Computed values

Within r2SCAN+rVV10, cubic TiN (100) deposited on cubic Rb2O (100) (remark: this method failed a lab check: work of separation) is found to have a work of separation W_sep of 0.312 J m-2.
hexagonal ZrB2 (0001) deposited on MAX-phase Zr2InN (0001), fit 2 was studied in r2SCAN+rVV10, where its work of separation W_sep equals 7.89 J m-2, its minimum distance across the interface d_min equals 2.56 angstrom and its work function difference (ZrB2 minus Zr2InN) equals 1.54 eV.
Within r²SCAN, YRh6Ge4 (space group P-6m2) is found to have a magnetic moment per atom of 0.00 μB/atom.
Within r2SCAN+rVV10, hexagonal MoSe2 (0001) deposited on cubic ZnSe (100), fit 2 is found to have a work of separation W_sep of 0.317 J m-2, a minimum distance across the interface d_min of 2.87 angstrom and an interface dipole (ID) of -0.410 eV.
tetragonal Pb2ZrTiO6 (110) [perovskite (100)] deposited on orthorhombic BaTiO3 (100) was studied in r2SCAN+rVV10, where its work of separation W_sep equals 2.50 J m-2, its minimum distance across the interface d_min equals 2.02 angstrom and its interface dipole (ID) equals 2.54 eV.
α-Ta (110) deposited on cubic ScPt3 (110) was studied in r2SCAN+rVV10, where its work of separation W_sep equals 5.38 J m-2, its minimum distance across the interface d_min equals 2.57 angstrom and its work function difference (Ta minus ScPt3) equals 0.175 eV.
Within r2SCAN+rVV10 with HSE06 band edges, Fm-3m LiF(100) on R-3m CaCN2(01-12) is found to have a hole barrier from LiF into CaCN2 of -4.33 eV and an electron barrier from CaCN2 into LiF of 2.67 eV.
MgB2C2 (space group Cmce) was studied in r²SCAN, where its E_f equals -0.23 eV/atom.
the cubic GaSb (110)/cubic ZnS (110) heterojunction was studied in r2SCAN+rVV10 with HSE06 band edges, where its hole barrier from GaSb into ZnS equals 1.82 eV and its electron barrier from ZnS into GaSb equals -0.965 eV.
Within r2SCAN+rVV10, β-Mg2Si (110) deposited on rhombohedral KPrO2 (10-14) is found to have a work of separation W_sep of 0.844 J m-2, a minimum distance across the interface d_min of 1.96 angstrom and an interface dipole (ID) of 2.61 eV.
tetragonal BiOI (001) deposited on tetragonal LaOBr (001) was studied in r2SCAN+rVV10, where its work of separation W_sep equals 0.321 J m-2, its minimum distance across the interface d_min equals 3.90 angstrom and its interface dipole (ID) equals -0.197 eV.
Within r²SCAN, a (3 2 1)-oriented surface of tetragonal Hf10NiSnSb4 (space group I422) (without spin polarization) is found to have a surface formation energy of 1.63 J m-2.
tetragonal ZnF2 (100) deposited on orthorhombic Zr3N4 (101) was studied in r2SCAN+rVV10, where its work of separation W_sep equals 2.04 J m-2, its minimum distance across the interface d_min equals 1.91 angstrom and its interface dipole (ID) equals 1.19 eV.
Ti2Ta2AlC3 MAX phase was studied in r²SCAN, where its E_f equals -0.83 eV/atom.
the orthorhombic Ca3GeO (110)/hexagonal MoSe2 (0001) heterojunction was studied in r2SCAN+rVV10 with HSE06 band edges, where its hole barrier from Ca3GeO into MoSe2 equals 1.17 eV and its electron barrier from MoSe2 into Ca3GeO equals 0.380 eV.
Within r2SCAN+rVV10, tetragonal TaO2 (110) deposited on hexagonal CdS (11-20), fit 2 is found to have a minimum distance across the interface d_min of 2.27 angstrom and an interface dipole (ID) of -0.573 eV.
Within r2SCAN+rVV10 with HSE06 band edges, the cubic BaSe (100)/cubic CsPbF3 (100) heterojunction is found to have a hole barrier from BaSe into CsPbF3 of 0.687 eV and an electron barrier from CsPbF3 into BaSe of 0.593 eV.
Within r2SCAN+rVV10, fcc Au (111) deposited on rhombohedral LiRhO2 (0001) (remark: this method failed a lab check: work of separation) is found to have a work of separation W_sep of 0.894 J m-2.
Within r2SCAN+rVV10 with HSE06 band edges, tetragonal AgInS2 (110) with a fcc Au (110) overlayer (remark: this method failed a lab check: a barrier's change between two metals on one substrate) is found to have a Φ_Bn of 0.576 eV and a Φ_Bp of 0.878 eV.
Er2MgIr3 (space group P4/mmm) was studied in r²SCAN, where its mean atomic volume equals 17.7 Å3/atom.
Within r²SCAN, CrHf on amorphous HfSiO4 (remark: a learned potential made the glass) is found to have a Φ_m of the separated electrode of 3.43 eV and a work of separation with slabs frozen at the interface geometry of 2.51 J m-2.
Pm-3n Nb3Ge(111) on P63/mmc BN(0001) was studied in r2SCAN+rVV10 with HSE06 band edges (remark: this method failed a lab check: a barrier's change between two metals on one substrate), where its Φ_Bn equals 1.98 eV and its Φ_Bp equals 3.53 eV.
In0.3125Ga0.6875As0.125Sb0.875/In0.25Al0.75As0.1875Sb0.8125 on GaSb(001) was studied in HSE06 with spin–orbit coupling, where its electron barrier from In0.3125Ga0.6875As0.125Sb0.875 into In0.25Al0.75As0.1875Sb0.8125 equals 0.715 eV, its hole barrier from In0.3125Ga0.6875As0.125Sb0.875 into In0.25Al0.75As0.1875Sb0.8125 equals 0.367 eV, its calculated band gap of In0.3125Ga0.6875As0.125Sb0.875 equals 0.333 eV and its calculated band gap of In0.25Al0.75As0.1875Sb0.8125 equals 1.42 eV.
Within r2SCAN+rVV10, tetragonal LaOF (100) deposited on tetragonal Bi2O2Se (103) is found to have a work of separation W_sep of 0.685 J m-2, a minimum distance across the interface d_min of 2.24 angstrom and an interface dipole (ID) of -1.13 eV.
fcc Au (110) deposited on vacancy-ordered double perovskite Cs2ZrCl6 (110), fit 2 was studied in r2SCAN+rVV10 (remark: this method failed a lab check: work of separation), where its work of separation W_sep equals 0.307 J m-2.
Cu with Ga in solid solution was studied in r²SCAN, where its change in stacking fault energy per unit solute concentration equals -4.34 mJ/m² per at.%, its stacking fault energy (SFE) of the pure host equals 51.1 mJ/m² and its solute misfit volume equals 2.93 Å^3.
Within r2SCAN+rVV10, Fm-3m CaSe(100) on P-62m CaAgP(10-10) is found to have a work of separation W_sep of 0.930 J m-2, a minimum distance across the interface d_min of 2.78 angstrom and an interface dipole (ID) of -0.878 eV.
Within r2SCAN+rVV10 with HSE06 band edges, a vertical WSSe/MoTeS heterostructure of monolayers is found to have an electron barrier from MoTeS into WSSe of 1.36 eV.
Within r2SCAN+rVV10, P-3m1 La2O3(01-11) on P21/c TaON(100) is found to have a work of separation W_sep of 1.85 J m-2, a minimum distance across the interface d_min of 1.86 angstrom and an interface dipole (ID) of -2.09 eV.
Within r2SCAN+rVV10, a vertical WSSe/ZrS2 heterostructure of monolayers is found to have an areal binding energy of 15.9 meV Å⁻², an interfacial distance of 3.42 angstrom and an interfacial dipole shift of -0.122 eV.
the TiO2 (101) (P4_2/mnm)/monoclinic ZnV2O6 (001) heterojunction was studied in r2SCAN+rVV10 with HSE06 band edges, where its hole barrier from TiO2 into ZnV2O6 equals 1.12 eV and its electron barrier from ZnV2O6 into TiO2 equals 0.915 eV.
P42/mnm MgF2(110) on R-3m RbNdO2(0001), fit 2 was studied in r2SCAN+rVV10, where its work of separation W_sep equals 0.203 J m-2, its minimum distance across the interface d_min equals 2.90 angstrom and its interface dipole (ID) equals 0.552 eV.